Sc3Si2 (space group P4/mbm, #127)
functional: r²SCAN+rVV10
ΔE_f: -0.79 eV/atom

Hf3Ni7 (space group P-1, #2)
functional: r2SCAN
ΔE_f: -0.47 eV/atom

Pr3CuSi2 (space group Pnma)
functional: r2SCAN
ΔE_f: -0.63 eV/atom

Cu2GeTe3 (space group Imm2)
functional: r2SCAN
ΔE_f: -0.12 eV/atom
experimental value: Cu2GeTe3 (phase not stated): formation enthalpy = -92 kJ/mol (298 K, EMF)

La2Ni2Si (space group Immm)
functional: r2SCAN
ΔE_f: -0.53 eV/atom

Hf8CN4 (space group R-3m)
functional: r2SCAN
ΔE_f: -1.36 eV/atom

Sc4MgPt5 (space group P4/mmm)
functional: r2SCAN
ΔE_f: -1.24 eV/atom

Cs2Mg3SnP4 (space group Cm, #8)
functional: HSE06
ΔE_f: -0.60 eV/atom

KReO4 (space group I41/a)
functional: r²SCAN+rVV10
ΔE_f: -2.06 eV/atom
experimental value: formation enthalpy = -1105 kJ/mol

TaIrTe4 (space group Pmn21)
functional: r²SCAN+rVV10
ΔE_f: -0.42 eV/atom

Na3Ca2BiO6 (space group Fddd)
functional: r2SCAN
ΔE_f: -2.13 eV/atom

ScSi2 (space group I4_1/amd, #141)
functional: r2SCAN
ΔE_f: -0.39 eV/atom

AgMg2GaTe4 (space group I-42m, #121)
functional: HSE06
ΔE_f: -0.71 eV/atom

MgFeTi4O10 (space group Amm2, #38)
functional: r²SCAN+U
ΔE_f: -3.06 eV/atom

LaPdI (space group P-3m1, #164)
functional: r²SCAN+rVV10
ΔE_f: -1.25 eV/atom

Ir2BeGa (space group Fm-3m, #225)
functional: r2SCAN
ΔE_f: -0.53 eV/atom

CdZnS2 (space group P-4m2)
functional: HSE06
ΔE_f: -0.86 eV/atom

wurtzite CdTe (space group P63mc)
functional: r²SCAN+rVV10
ΔE_f: -0.52 eV/atom
experimental value: CdTe (zincblende, F-43m): formation enthalpy = -22.1 kcal/mol

Sr5Ga2As6 (space group Pbam)
functional: r2SCAN
ΔE_f: -1.13 eV/atom

RbGaSn3 (space group I4mm, #107)
functional: r²SCAN+rVV10
ΔE_f: -0.17 eV/atom

La3AgSnS7 (space group P6_3, #173)
functional: HSE06
ΔE_f: -1.69 eV/atom

ZrB (space group R-3m)
functional: r²SCAN+D4
ΔE_f: -0.77 eV/atom

Li2Y2B2TeO10 (space group P2_1/c, #14)
functional: r2SCAN
ΔE_f: -2.65 eV/atom

SrIr2B2 (space group Fddd)
functional: r2SCAN
ΔE_f: -0.73 eV/atom